According to r2SCAN with a full core hole, an O atom (neighbours Ga at 1.78 Å (which has 4 O), Ga at 1.83 Å (4 O), Zn at 2.00 Å (4 O)) in amorphous Ga-Zn oxide (Ga:Zn = 1:5) (defect-free, quenched sample 1, 1 eV broadening, energy scale calibrated to ZnO's measured peak) (remark: not checked against measurements; a learned potential made the glass) has a peak cross-section of the O K-edge absorption (1st of 3 peaks) of 1.14 Mb, a peak cross-section of the O K-edge absorption (2nd of 3 peaks) of 0.62 Mb and a peak cross-section of the O K-edge absorption (3rd of 3 peaks) of 0.38 Mb. At the r2SCAN+rVV10 level, the reaction C(CH3)3* → H* + CH2C(CH3)2(g) (β-hydride elimination; the group's β H atom goes to the Ga atom that bore the alkyl) at a threefold atom at the trench's edge and the dimer atom that it bears (Ga-C(CH3)3 and bare As) on otherwise bare β2(2×4)-reconstructed GaAs(001) surface (2.55 nm² cell) (remark: not checked against measurements) shows an activation barrier of 1.40 eV, a reverse barrier (from the adsorbed products) of 0.47 eV and an overall barrier (largest rise from any state to a later one, desorption included) of 1.40 eV.